Calculated properties

GW (G0W0 from r2SCAN) run on NaLi3Cd2In4S10 (P21), start: r²SCAN finished: calculated band gap = 3.52 eV
HSE run on In5P8S5 (C2) finished: calculated band gap = 1.14 eV
r²SCAN run on cesium copper sulfide CsCu2S2 (I4/mmm) finished: calculated band gap = 0.00 eV
DD-RSH-CAM with spin-orbit coupling run on Li2Hg3Cd6SnTe4Se8 (P-4) finished: calculated band gap = 1.35 eV